DFT results

crystalline MnCl2 (R-3m), etch reaction MnCl2(s) + 2 CO(g) → MnCl2(CO)2(g) by RPBE//r²SCAN+rVV10 (remark: only r2SCAN+rVV10 has a lab check's verdict; another spin state is close in energy) => energy of the overall reaction per atom removed 0.35 eV
zirconium disilicide (ZrSi2) (No. 63), single-crystalline, specularity parameter p = 0, average over crystal orientations by PBEsol + a Boltzmann size-effect model (remark: not checked against measurements; its bulk resistivity comes from a calculation that missed its lab check) => film resistivity ρ at t = 5 nm, T = 295 K 45.1 μΩ-cm, film resistivity ρ at t = 10 nm, T = 295 K 32.6 μΩ-cm, film resistivity ρ at t = 20 nm, T = 295 K 25.6 μΩ-cm, film resistivity ρ at t = 50 nm, T = 295 K 21.2 μΩ-cm
Pca2₁ HfO2 with 12.5% La on cation sites, compensated by vacancies on 3.12% of O sites, one Hf28La4O62 quasi-random supercell as a single-domain (111) film, equibiaxial strain of 0%, Voigt axes set with 1 on the long axis and 3 on the polarization vector counted from the fluorite structure by r²SCAN+rVV10 (remark: not checked against measurements) => C11 322 GPa, C22 368 GPa, C33 373 GPa, C23 135 GPa, C13 127 GPa, C12 130 GPa
two-atom system of uncharged Rh and Re in free space, classical trajectories on the repulsive branch of the lowest potential curve found, Re impinging on stationary Rh, laboratory impact energy by scalar-relativistic r²SCAN (remark: not checked against measurements) => stopping cross section due to elastic nuclear collisions at 281 eV 617 eV Å², stopping cross section due to elastic nuclear collisions at 843 eV 1270 eV Å², stopping cross section due to elastic nuclear collisions at 2809 eV 2540 eV Å², stopping cross section due to elastic nuclear collisions at 8428 eV 4320 eV Å²
surface-hydroxylated m-HfO2(-111) (2.3 OH_t and 2.3 OH_br per nm²), O atom (in C3H9HfO3; bonded to C and Hf) of the adsorbed product of the step O-H* + Hf(OMe)4 → O-Hf(OMe)3* + MeOH, θ = 0.76 nm⁻² by HSE06 ΔSCF on r²SCAN+rVV10 geometries (remark: its lab check passed, but had no case like this; the product may have lower forms) => O 1s core-level binding energy (CLBE, from the surface's pre-adsorption vacuum level, aligned to one measured peak) 536.76 eV, O 1s binding energy shift relative to the substrate peak 1.57 eV
amorphous oxide of In and Zn in the atomic ratio 1:1, O atom (neighbours Zn at 2.00 Å (which has 4 O), Zn at 2.02 Å (4 O), Zn at 2.09 Å (4 O), In at 2.20 Å (6 O); 3.44 Å from the defect) at an O vacancy (charge 0; the missing O was bonded to 1 In and 3 Zn; nearest metals In at 1.7 Å, Zn at 1.7 Å, Zn at 1.7 Å, Zn at 2.6 Å and Zn at 3.3 Å) by LAK on r²SCAN geometries (remark: such values missed their lab check; a learned potential made the glass) => ¹⁷O NMR quadrupolar coupling parameter C_Q 2.67 MHz, asymmetry parameter of the nuclear quadrupole interaction 0.70
rutile TiO2, (111)-oriented film under +0.5% epitaxial strain, C2/m symmetry, axes of the ideal rutile cell, a ≤ b by DFT-LDA (remark: the same calculation in PBEsol on the r2SCAN+rVV10 structure missed its lab check) => aa component of the electronic dielectric tensor 7.41, ε∞ (E ∥ b) 7.41, optical-frequency dielectric constant for E ∥ c 8.91
alpha-calcium by LAK (remark: not checked against measurements) => spin-summed Fermi surface area 21.6 Å⁻², Fermi velocity averaged over the Fermi surface 5.89 ×10⁵ m/s, N(EF) 1.16 states/(eV atom)
V_O–N complex near the a-Al2O3/a-InGaZn4O7 interface, a-InGaZn4O7 side of interface 1, d = 2.2 Å by HISS (remark: one site in one model; shallow levels aren't counted; the passivant doesn't stay bonded at the defect; includes a wider rearrangement of the stack) => equilibrium charge state for EF = E_VBM of a-InGaZn4O7 4 e, stable defect charge for the Fermi level at the bottom of the conduction band of amorphous InGaZn4O7 -1 e
amorphous In-Ga-Zn-O (In:Ga:Zn = 1:4:1), O atom (bonded to 3 Ga; 3.41 Å from the defect) at interstitial H (charge -1; as a hydroxyl; nearest metals Ga at 2.4 Å, Ga at 2.4 Å, Ga at 2.5 Å, In at 2.7 Å and In at 2.9 Å) by r2SCAN meta-GGA (remark: not checked against measurements; a learned potential made the glass; metals trap two of the electrons, and in HSE06 such forms are almost never as stable as charge +1; includes a lasting rearrangement of the glass; without the cell's charged background, about 0.2 eV higher per unit of positive charge; with the core hole its sign may differ) => initial-state O 1s core-level binding energy shift relative to the O average in the defect-free film -0.28 eV, initial-state oxygen 1s core-electron binding energy minus that of the same atom without the defect -0.34 eV
gas-phase electron-impact dissociative ionization e + HfCl3(NH2) → HfCl2(NH2)⁺ + Cl + 2e by B2GP-PLYP-D3(BJ)//ωB97X-D3(BJ) (remark: not checked against measurements) => 0 K thermochemical threshold energy 12.38 eV
a-InGaZnO4, Zn atom (neighbours O at 1.93, 1.97, 1.99 and 2.07 Å; H at 1.81 Å; nearest metal Zn at 2.80 Å; 1.81 Å from the defect) at an O vacancy holding two H (charge +1; as two H on metals; the missing O was bonded to 1 Ga and 3 Zn; nearest metals Zn at 1.8 Å, Zn at 1.9 Å, Zn at 2.6 Å, Ga at 3.1 Å and In at 3.4 Å) by LAK on r²SCAN geometries (remark: a learned potential made the glass; the structure isn't a minimum in HSE06; the isotropic part lacks core polarization; this form is never the stable one in HSE06) => zinc-67 isotropic hyperfine constant -39.1 MHz, zinc-67 principal hyperfine parameter A of smallest magnitude -26.7 MHz, principal ⁶⁷Zn HFCC (middle in magnitude) -36.7 MHz, ⁶⁷Zn HFC tensor principal value of greatest magnitude -53.9 MHz
gas-phase dissociative electron attachment e⁻ + Mo(tBu)Cl5 → MoCl5⁻ + tBu by B2GP-PLYP-D3(BJ)//ωB97X-D3(BJ) (remark: not checked against measurements; the neutral has a lower form) => 0 K thermochemical threshold energy -3.48 eV
reactant adduct in the vapor-phase protolysis step MoCl4 + HCOOH → Mo(HCOO)Cl3 + HCl, multiplicity = 3 by ωB97X-D3(BJ) => Mo–Cl distance (bond broken in the reaction) 2.29 Å, Mo–Cl Mayer BO (bond cleaved in the reaction) 0.93, H–O distance (bond broken in the reaction) 0.99 Å, H–O Mayer BO (bond cleaved in the reaction) 0.89, r(Mo–O) for the bond made in the reaction 2.24 Å, bond order (Mayer) of the Mo–O bond formed on going from reactants to products 0.25
cleavage of hydrogen from surface-bound HCO, with CO and H both staying adsorbed, on Mo3Si(110) terminated by silicon by RPBE//rev-vdW-DF2 (remark: not checked against measurements) => surface reaction energy ΔE, each adsorbate in its own cell -0.69 eV
silicon (Si), v_Si–Bi_Si pair, total magnetic moment 2 μB for q = +1 and 1 μB for q = 0 by HSE06 hybrid DFT (remark: the spin is unsure; may be a broken-symmetry spin state; other motions may carry the capture; such barriers missed their lab check, and real ones can be far lower) => activation barrier for capture of an electron at charge +1, Marcus model 2.28 eV